Computed values

| Crystal | Space group | Case | Method | Remark | Result |
|---|---|---|---|---|---|
| tetragonal ZnZr<sub>4</sub>Hf | P4/mmm | - | r2SCAN | - | volume 21.6 Å³ per atom |
| trigonal Cu<sub>5</sub>Pt<sub>4</sub>Co<sub>3</sub> | P3m1 | +1.5% axial strain along [11-20] at fixed cross-section | HSE06 | - | calculated band gap 0.00 eV |
| MgCoPb | P4/nmm | - | HSE06 | without LO-TO splitting | highest zone-center phonon 266 cm⁻¹ |
| triclinic C<sub>4</sub>H<sub>12</sub>F<sub>4</sub>O<sub>2</sub>Se<sub>2</sub>Sn<sub>2</sub> | P-1 | +2.4% [100] uniaxial strain | r²SCAN+D3(BJ) | - | hole mass (harmonic mean over directions) 2.227 m_e |